Calculated properties

Within r²SCAN+rVV10, AlSe in R3m is found to have a hole mass (in the ab plane) of 3.2 m_e and a hole mass (along c) of 0.21 m_e.

orthorhombic Li2SbBr6 in #58 was studied in r²SCAN+rVV10, where its electrons per atom (filled shells, Sb 5s) equals 1.7, its band centre from the Fermi level (filled shells, Sb 5s) equals -8.95 eV, its electrons per atom (filled shells, Sb 5p) equals 2.2, its electrons per atom (filled shells, Br 4p) equals 5.4 and its band centre from the Fermi level (filled shells, Br 4p) equals -2.35 eV.

Within DFT (r2SCAN), orthorhombic Ti4InN in #63 is found to have a volume of 15.3 Å³ per atom.

Within DFT (r2SCAN), hexagonal La2PdCuSi2 in #187 is found to have a unscreened plasma energy of free electrons of 3.05 eV, a least unscreened plasma energy over polarisations of 0.76 eV, a lowest plasmon of 13.36 eV, a plasmonic quality −ε1/ε2 at 633 nm of 0.45, a sunlight absorbed by an opaque piece of 46 % and a daylight through a 10 nm film of 50 %.

Within DFT (r2SCAN), CsBrF6 in R-3 is found to have an energy above hull of 0.0 meV/atom, a cohesive energy of 2.50 eV/atom and a density of 3.78 g/cm³.

Within DFT (r2SCAN), tetragonal Y2Ni3PtAs4 in #115 is found to have a permittivity at 633 nm (ε1) of 0.64 and a permittivity at 633 nm (ε2) of 17.

Within r²SCAN+rVV10, triclinic C8H5Mn2NO8 in #2 is found to have a bulk over shear modulus of 2.41, a longitudinal sound speed of 4.70 km/s, a transverse sound speed of 2.43 km/s, a mean sound speed of 2.72 km/s, a Debye temperature of 376 K and a minimum lattice thermal conductivity of 1.1 W/(m K).

Within r²SCAN+rVV10, rhombohedral PaHBr2 in #160 is found to have a permittivity at 633 nm (ε1) of 2.5 and a permittivity at 633 nm (ε2) of 1.2.